DFT results

Compound & Theory & Remark & Result & measured \\
\hline
AlAs (110)/Zr interface & r²SCAN with HSE06 band edges & this method failed a lab check: a barrier's change between two contacts on one III–V crystal; this method failed a lab check: a barrier's change between two nitrides or other such compounds on Si or Ge & n-type Schottky barrier height 0.63 eV; p-type Schottky barrier height 1.36 eV & - \\
CaMg$_{2}$As$_{2}$ (0001) covered by HfH$_{2}$ (101) & r²SCAN+rVV10 with HSE06 band edges & this method failed a lab check: a barrier's change between two metals on one substrate & n-type Schottky barrier height 0.51 eV; p-type Schottky barrier height 1.33 eV & - \\
H-terminated diamond (100)/Ti$_{5}$Si$_{3}$ interface & r²SCAN with HSE06 band edges & this method failed its lab check & n-type Schottky barrier height 4.86 eV; p-type Schottky barrier height 0.43 eV & - \\
BaCO$_{3}$ (100) covered by TaN (11$\bar{2}$0) [P$\bar{6}$m2] & r²SCAN+rVV10 with HSE06 band edges & this method failed a lab check: a barrier's change between two metals on one substrate & n-type Schottky barrier height 1.95 eV; p-type Schottky barrier height 4.32 eV & - \\
Si (111)/Nb$_{2}$Se interface & r²SCAN with HSE06 band edges & this method failed its lab check & n-type Schottky barrier height 0.39 eV; p-type Schottky barrier height 0.73 eV & - \\
CaSi on Si(111), with segregated Sn & r²SCAN with HSE06 band edges & this method failed its lab check & n-type Schottky barrier height 0.75 eV; p-type Schottky barrier height 0.36 eV & - \\
P213 RhSi(110) on Cmce P(010) & r²SCAN+rVV10 with HSE06 band edges & this method failed a lab check: a barrier's change between two metals on one substrate & n-type Schottky barrier height 0.33 eV; p-type Schottky barrier height 0.06 eV & - \\
4H-SiC (0001)/Sc$_{2}$Pt interface & r²SCAN with HSE06 band edges & this method failed its lab check & n-type Schottky barrier height 1.07 eV; p-type Schottky barrier height 2.07 eV & - \\
c-BN (001)/VPt interface & r²SCAN with HSE06 band edges & this method failed its lab check & n-type Schottky barrier height 3.27 eV; p-type Schottky barrier height 2.51 eV & - \\
GaSb (100)/PtSi interface & r²SCAN with HSE06 band edges & this method failed a lab check: a barrier's change between two contacts on one III–V crystal; this method failed a lab check: a barrier's change between two nitrides or other such compounds on Si or Ge & n-type Schottky barrier height 0.35 eV; p-type Schottky barrier height 0.19 eV & - \\
InSe (0001) [P$\bar{6}$m2] covered by Ti (0001) & r²SCAN+rVV10 with HSE06 band edges & this method failed a lab check: a barrier's change between two metals on one substrate & n-type Schottky barrier height 0.64 eV; p-type Schottky barrier height 0.46 eV & - \\
NiSi$_{2}$ (111)/1L-MoSe$_{2}$ junction & r²SCAN+rVV10 with HSE06 band edges & this method failed a lab check: a barrier's change between two contacts, against spectra & n-type Schottky barrier height 0.71 eV; p-type Schottky barrier height 1.095 eV & - \\
VSe$_{2}$/1L-ZrS$_{2}$ junction & r²SCAN+rVV10 with HSE06 band edges & this method failed a lab check: a barrier's change between two contacts, against spectra & n-type Schottky barrier height 0.34 eV; p-type Schottky barrier height 1.646 eV & - \\
a-Si$_{0.6}$Al$_{0.4}$O$_{1.1}$N$_{0.47}$/4H-SiC interface & r²SCAN with hybrid band edges & a learned potential made the glass; this method failed a lab check: barrier for electrons & electron injection barrier 1.718 eV & - \\
VSi2 on BP(110) & r²SCAN with HSE06 band edges & this method failed a lab check: a barrier's change between two contacts on one III–V crystal; this method failed a lab check: a barrier's change between two nitrides or other such compounds on Si or Ge & n-type Schottky barrier height 1.19 eV; p-type Schottky barrier height 0.75 eV & - \\
KO (111) covered by Li (110) & r²SCAN+rVV10 with HSE06 band edges & this method failed a lab check: a barrier's change between two metals on one substrate & n-type Schottky barrier height 3.21 eV; p-type Schottky barrier height 1.03 eV & - \\
MnS (100) covered by Cu (100) & r²SCAN+rVV10 with HSE06 band edges & this method failed a lab check: a barrier's change between two metals on one substrate & n-type Schottky barrier height 1.08 eV; p-type Schottky barrier height 1.74 eV & - \\
BeO (0001)A covered by CaAg (010) & r²SCAN+rVV10 with HSE06 band edges & this method failed a lab check: a barrier's change between two metals on one substrate & n-type Schottky barrier height 3.70 eV; p-type Schottky barrier height 5.89 eV & - \\
GaP (110) covered by LaS (100) & r²SCAN+rVV10 with HSE06 band edges & this method failed a lab check: a barrier's change between two metals on one substrate & n-type Schottky barrier height 1.70 eV; p-type Schottky barrier height 0.51 eV & - \\
Zn$_{2}$SnO$_{4}$ (100) [spinel (110)] covered by TiSi$_{2}$ (010) [Cmcm] & r²SCAN+rVV10 with HSE06 band edges & this method failed a lab check: a barrier's change between two metals on one substrate & n-type Schottky barrier height -0.21 eV; p-type Schottky barrier height 3.02 eV & - \\
cubic GaN (111)A covered by Mg (0001) & r²SCAN+rVV10 with HSE06 band edges & this method failed a lab check: a barrier's change between two metals on one substrate & n-type Schottky barrier height 0.85 eV; p-type Schottky barrier height 2.16 eV & Mg on GaN: Schottky barrier for electrons 0.77 eV (ion sputtered and annealed surface, XPS), Schottky barrier for holes 1.92 eV (p-type, ion sputtered and annealed, XPS) \\
Ru(0001) on Si3N4(10−10) (β-silicon nitride structure) & r²SCAN+rVV10 with HSE06 band edges & - & n-type Schottky barrier height 3.53 eV & - \\
Zr (0001)/fluorite-type CaF$_{2}$ (110) interface & r²SCAN+rVV10 with HSE06 band edges & - & n-type Schottky barrier height 2.85 eV & - \\
Ni(111) on MgO(110) (rock salt structure) & r²SCAN+rVV10 with HSE06 band edges & - & n-type Schottky barrier height 3.14 eV & - \\